Q: What does PET-OMAD-S (machine-learned potential) give for Al4GaN2P3 (I-4m2) (-0.5% [001] uniaxial strain)?
A: The volume is 15.7 A^3/atom.

Q: What does r2SCAN give for Ag2AuSb4 (C2/m) ((001) in-plane biaxial strain of +0.5%)?
A: The computed band gap E_g is 0.00 eV.

Task: estimate the r2SCAN result for Ag3AsO4 (P-43n).
Answer: length of lattice vector a 6.144 angstrom, mass density 6.622 g/cm^3 and average nearest-neighbour interatomic distance 1.959 angstrom
When it is measured, a = 6.12 Å (cubic (H2_1)) and the density is 6.657 g/cm³ (298 K).

Q: What does PBEsol give for Ba2Ge2AsP3 (C2)?
A: The volume is 25.9 A^3/atom.